First-principles data

compound; space group; case; theory; remark; result
β-Si3N4(0001) surface with 6.0 NH2/nm² and 6.0 NH/nm²; -; reaction N-H* + SiMe3(NMe2) → N-SiMe2(NMe2)* + CH4 (first ligand exchange), 1.50 nm² cell; r2SCAN+rVV10; -; "transition-state Bader charge of the reacting N atom -1.83 e; transition-state Bader charge of the reacting H atom 0.43 e; transition-state Bader charge of the reacting Si atom 3.01 e; transition-state Bader charge of the reacting C atom -0.45 e"
surface-bound NH2 on the (211) facet of iridium; -; 1.09 nm² cell; optB88-vdW//rev-vdW-DF2; "at best metastable in rev-vdW-DF2; lies above a mixture of thinner and denser layers in rev-vdW-DF2"; mean formation energy per adsorbate at 16.4 per nm², against NH3(g) and H2(g) 0.42 eV
splitting of a free, rearranged HSO2⁺ ion into neutral SO2 and a singly charged hydrogen cation; -; -; ωB97M-V//ωB97X-D3(BJ); not checked against measurements; energy of dissociation at 0 K 6.38 eV
amorphous TiO2 with 4.1 OH per nm²; -; reaction O-H* + MoCp2H2 → O-MoH(C5H5)2* + H2 (MoCp2H2 = bis(cyclopentadienyl)dihydridomolybdenum), 1.46 nm² cell, gas at 10 Pa; transition-state theory on HSE06-D3(BJ)//r2SCAN+rVV10; "r2SCAN+rVV10 missed its lab check on sticking probabilities; its electronic state is in doubt; one patch of a glass that a learned potential made"; "Arrhenius activation energy for reaction from the adsorbed state (250 °C) 1.44 eV; log10 of the forward rate constant from the adsorbed state (s⁻¹) at 250 °C -0.2; decadic logarithm of the reverse reaction rate constant, k in s⁻¹, at 250 °C 6.6; base-10 logarithm of the reactive sticking coefficient, 250 °C -3.3"
a-In–Ga–Zn–O with cation ratio In:Ga:Zn = 1:1:2; -; random atom, defect-free; LAK ΔSCF on r2SCAN geometries; "not checked against measurements; a learned potential made the glass"; "O 1s ⟨ΔE_b⟩ over 48 sites (zero at the mean O binding energy of the film without defects) -0.04 eV; O 1s binding energy minus its mean over O atoms in the defect-free film, lowest of 48 sites -0.97 eV; shift in O 1s core-electron binding energy (ΔCEBE) from the O average of the film without defects, maximum of 48 sites 1.50 eV; intersite spread in the chemical shift of the O 1s photoelectron binding energy (1σ, 48 sites) 0.44 eV; O 1s core-level shift (CLS) from the mean O 1s binding energy of the defect-free film, averaged over the 4 sites with 2 Ga and 1 Zn nearest neighbours 0.33 eV; O 1s core-level shift (CLS) from the mean O 1s binding energy of the defect-free film, averaged over the 4 sites with 1 Ga and 2 Zn nearest neighbours -0.18 eV"
H-covered 4H-SiC(11-20); -; neutral B atom on Si's site, 1.07 nm² cell; r2SCAN+rVV10; -; "Bader charge of the B atom (in the top atomic layer) 1.86 e; Bader charge of the B atom (in the third atomic layer) 1.72 e; Bader charge of the B atom (in the fourth atomic layer) 1.72 e; Bader charge of the B atom (in the fifth atomic layer) 1.72 e; Bader charge of the B atom (in the top atomic layer, without that site's H) 1.98 e"
short-circuited TiN(111)/wz-AlN(0001)/TiN(111) heterostructure with each electrode terminated by its N plane; -; 8 cation planes thick, rock-salt TiN strained to fit the film, abrupt single-domain model; r2SCAN+rVV10; not checked against measurements; "principal strain ε_min of the electrode constrained to the film lattice (negative if compressive) 3.9 %; higher principal epitaxial strain of the electrode on the film (tensile positive) 3.9 %"
Sr2Pd; Pnma, orthorhombic; axes b < a < c; DFT (r2SCAN); -; "unit cell dimension a 8.328 angstrom; b-axis lattice constant 4.812 angstrom; lattice constant c 9.808 angstrom"
a-In–Ga–Zn–O with cation ratio In:Ga:Zn = 1:3:6; -; "O atom (bonded to 1 Ga and 3 Zn; 2.46 Å from the defect) at an O vacancy holding one H (charge -1; as H on metal; the missing O was bonded to 2 Ga and 2 Zn; nearest metals Ga at 1.3 Å, Zn at 1.8 Å, Zn at 2.0 Å, Zn at 3.1 Å and Ga at 3.6 Å)"; DFT (r2SCAN); "such values missed their lab check; a learned potential made the glass; metals trap two of the electrons, and in HSE06 such forms are almost never as stable as charge +1; includes a lasting rearrangement of the glass"; "C_Q(¹⁷O) 1.12 MHz; quadrupole asymmetry parameter η 0.53"
stepped silicon (001)-(2×1) surface, rebonded SB edge structure, all other surface sites capped by Cl; -; reaction CH3* + H* → CH4(g) (recombinative desorption) at two neighbouring rebonded atoms at a step's foot (Si-CH3 and Ge-H), 4.73 nm² cell; transition-state theory on HSE06-D3(BJ)//r2SCAN+rVV10 with a ωB97M-V cluster correction; r2SCAN+rVV10 missed its lab check on barriers; "log k (base 10, s⁻¹), 400 °C -8.3; log k (base 10, s⁻¹), 600 °C -3.3; log k (base 10, s⁻¹), 800 °C -0.2; log k (base 10, s⁻¹), 1000 °C 2.0"
C2H5 adsorbed on (111)-oriented, Al/Sc-terminated Al3Sc after predeposition of 13.8 Al atoms per nm²; -; 1.16 nm² cell; rev-vdW-DF2; -; "smallest bond length between C of the adsorbate and Al of the surface 2.04 angstrom; C–H bond distance in the adsorbate 1.10 angstrom; carbon–carbon bond length in the adsorbate 1.53 angstrom"
m-ZrO2; -; interstitial aluminum atom, in the lowest form on its migration path; DFT-PBEsol; not checked against measurements; "minimum eigenvalue of the elastic dipole tensor P(q = +3), electron chemical potential at the VBM (positive for a defect that expands the host) -3.8 eV; middle eigenvalue of the elastic dipole tensor, charge state +3, E_F at the valence band maximum (positive for lattice expansion) 7.4 eV; largest principal elastic dipole component, q = +3, Fermi level referenced to and set at the VBM (positive sign for lattice dilation) 17.7 eV"
N_O in a-InGaZnO4; -; at an O site originally bonded to Ga at 1.88 Å, Ga at 1.96 Å, Zn at 2.08 Å, In at 2.28 Å, Fermi level at the conduction band minimum, against ½N2 and ½O2; hybrid DFT (HSE06); "a learned potential made the glass; not checked against measurements, and a related check on crystals missed; a single hole may be bound too weakly; one site in one model"; formation energy of the defect in the 0 charge state 4.87 eV
Cu; Fm-3m, cubic; surface step with line direction [1-12] on the (110) plane, unreconstructed, one layer high, from the vicinal (5 3 -1) surface with terraces 4.1 Å wide; RPBE on rescaled PBEsol geometries; the same calculation in r2SCAN+rVV10 missed its lab check; "step energy per repeat unit along the edge 125 meV; formation energy per unit length of step edge 27.8 meV/Å"
gaseous InCl2(NEtMe); -; name: dichloro(ethylmethylamido)indium; binary-encounter-Bethe (BEB) theory on Hartree-Fock orbitals with an ωB97M-V threshold; not checked against measurements; "electron-impact total ionization cross section (TICS) at 70 eV 19.6 Å²; electron-impact total ionization cross section (TICS) at 100 eV 19.2 Å²; electron-impact total ionization cross section (TICS) at 200 eV 15.4 Å²; electron-impact total ionization cross section (TICS) at 500 eV 9.19 Å²; electron-impact total ionization cross section (TICS) at 1000 eV 5.62 Å²"
wurtzite GaN with B on 16.7% of the cation sites; -; (0001) film at +2% biaxial strain, one quasi-random Ga40B8N48 cell, uniform polarization reversal through the layered hexagonal structure; DFT (r2SCAN); not checked against measurements; "energy barrier for polarization reversal 371.2 meV per formula unit; energy of the switched state relative to the initial state, with the dopant sites unchanged 4.9 meV per formula unit"
gas-phase dissociative electron attachment e⁻ + CoCp2 → CoCp⁻ + Cp; -; -; ωB97M-V//ωB97X-D3(BJ); "not checked against measurements; a ground state's spin is unsure; a structure keeps a stray imaginary mode"; thermochemical threshold at 0 K 2.86 eV
gas-phase dissociation ZnEt(OH) → Zn(OH) + C2H5; -; -; CCSD(T)//ωB97X-D3(BJ); not checked against measurements; bond dissociation energy (BDE) at 0 K 3.12 eV
the gas-phase dissociative electron attachment e⁻ + HfCp2(OH)2 → HfCp2(OH)⁻ + OH; -; -; ωB97M-V//ωB97X-D3(BJ); not checked against measurements; thermochemical threshold at 0 K 4.90 eV
the aqueous cleavage of the Si-C bond of Si(CH2SiH3)2F-CH2SiH3 (a cluster model of SiC or SiCO) by HF2⁻; -; 3 further explicit waters, etchant at 1 mol/L, direct path with no adduct; ωB97M-V/SMD//B3LYP-D4; "this method missed its lab check; the change with temperature is unreliable; B3LYP-D4 and ωB97M-V disagree, so the saddle may be misplaced"; "Gibbs free energy of activation ΔG‡ at 80 °C for the greatest climb from the reactants or any previously reached minimum 163.3 kJ/mol; log10 of the Eyring rate constant per bond (s⁻¹) at 80 °C and 1 M etchant -11.3"
TaHCp adsorbed on Si-terminated TaSi2(10-12); -; -; RPBE//rev-vdW-DF2; the same calculation in rev-vdW-DF2 missed its lab check; ΔE_f (vs. Ta(s), CH4(g), H2(g)) 4.44 eV
gaseous VO(NEt2)3; -; -; PBE0-D3(BJ); -; "molecular dipole moment 2.75 D; energy of the highest-lying occupied molecular orbital -5.65 eV; theoretical E_LUMO − E_HOMO 4.71 eV; zero point energy 1105.8 kJ/mol; molar entropy under standard conditions of pressure, 298 K 669 J/(mol K); harmonic IR peak position of the most intense band 1091 1/cm"
gaseous WCl2(OH); -; name: dichloro(hydroxo)tungsten; ωB97M-V//ωB97X-D3(BJ); not checked against measurements; "vertical ionization energy 8.31 eV; vertical electron affinity 1.16 eV"
an O vacancy near the interface of SiO2 on the polar faces of GaN; -; 4.8 Å into the amorphous SiO2 from interface 2, the N face, (000-1), of GaN against SiO2, at a site bonded to 2 Si; hybrid DFT (HSE06); one site in one model; "total spin magnetization in charge state +1 1 Bohr magnetons; minimum Si–Si distance across the vacancy (q = +1) 3.10 angstrom; Hirshfeld spin population of the most spin-polarized atom, Si, charge state +1 0.66 Bohr magnetons"
bare W(110) slab; -; "reaction [C5H4N]* + MoO2Cl2 → Cl* + [C5H4N]MoO2Cl* at a full inhibitor layer of pyridine (bound by pyridine → C5H4N* + ½ H2; 4.7 per nm²), less one molecule per cell,, 1.48 nm² cell"; r2SCAN+rVV10; not checked against measurements; ΔE_rxn (separated reactants → adsorbed products) -2.78 eV
gas-phase dissociative electron attachment e⁻ + InMe(OH2) → In(OH2)⁻ (as loosely held pieces) + CH3; -; -; CCSD(T)//ωB97X-D3(BJ); not checked against measurements; thermochemical threshold at 0 K 1.80 eV
gas-phase dissociative ionization e⁻ + Ta(NtBu)(NH2) → Ta(NtBu)⁺ + NH2 + 2 e⁻; -; -; ωB97M-V//ωB97X-D3(BJ); "not checked against measurements; a ground state's spin is unsure; spin-contaminated"; thermochemical threshold at 0 K 10.96 eV
H-passivated Si(100)-2×1 with each dimer atom bonded to one H; -; reaction Si-H* + HfCl4 → Si-Cl* + HfHCl3, 1.18 nm² cell; HSE06-D3(BJ)//r2SCAN+rVV10; not checked against measurements; "ΔE_rxn (separated reactants → adsorbed products) 0.22 eV; net reaction energy with reactants and products at infinite separation 1.09 eV; byproduct desorption energy, E_des 0.87 eV"
amorphous In-Ga-Zn oxide (In:Ga:Zn = 10:1:1); -; "In atom (with a share of the trapped electrons; neighbours O at 2.16, 2.17, 2.35 and 2.48 Å; nearest metal Zn at 2.57 Å; 2.58 Å from the defect) at interstitial H (charge -1; as a hydroxyl; nearest metals In at 2.6 Å, Ga at 2.6 Å, Ga at 2.8 Å, In at 2.8 Å and In at 3.1 Å)"; DFT (r2SCAN); "not checked against measurements; a learned potential made the glass; it may ionize in a larger cell; metals trap two of the electrons, and in HSE06 such forms are almost never as stable as charge +1; includes a lasting rearrangement of the glass; without the cell's charged background, about 0.2 eV higher per unit of positive charge; with the core hole its sign may differ"; "initial-state In 1s core-level shift (CLS) from the mean In binding energy in the defect-free film 0.52 eV; ΔE_B(In 1s, initial state) with respect to the same site in the defect-free cell -0.13 eV"
bixbyite In2O3; Ia-3; Mg on In's site, C2-symmetric In site, charge -1, no free-carrier scattering, 1e20 defects/cm³; HSE06 (partly with r2SCAN force constants) + T-matrix and Boltzmann transport; "the same calculation in r2SCAN missed its lab check on dopants that give free carriers; the defect's scattering is probably a little low"; "κ_L reduction at 300 K 4.6 %; defect contribution to the thermal resistivity at 300 K 3.8 m K/kW"
the gas-phase dissociative electron attachment e⁻ + AlMe3(OMe2) → AlMe2(OMe2)⁻ (as loosely held pieces) + CH3; -; -; CCSD(T)//ωB97X-D3(BJ); not checked against measurements; thermochemical threshold at 0 K 3.27 eV
second intermediate in the aqueous cleavage of the Al-O bond of Al(OH)2(H2O)-OAl(OH)2(H2O) (a cluster model of Al2O3) by HO2⁻ (keeping its O-O bond); -; "3 further explicit waters, etchant at 1 mol/L, a path on which the metal first binds the new group; at this point: with the bond whole and a new group other than water on the metal"; B3LYP-D4/C-PCM; -; Al(central)–O(leaving) bond length 1.738 angstrom